We ran RPBE on substitutional Si on the Ru site at the Σ3 (112)[1$\bar{1}$0] symmetric tilt grain boundary of CsCl-type RuAl (one segregated atom for every 0.87 nm² of boundary) (remark: not checked against measurements) and found that its energy of the solute at its most stable segregation site minus that on a substitutional site in bulk RuAl is -0.72 eV.